We ran r2SCAN + Boltzmann transport on fcc Ir(100) with one surface Ir vacancy per cell (periodic surface cell of 118 Å²) (remark: this method missed its lab check) and found that its diffuse scattering fraction 1 - p (0 for specular scattering) is 0.529, its resistivity size-effect coefficient per surface, Δρ × t, thick-film limit is 3.92 μΩ cm nm, its diffuse scattering cross section per defect is 31.0 Å² and its defect contribution to resistivity times film thickness, relative to the clean surface and normalized to 1 defect/nm² is 2.30 μΩ cm nm.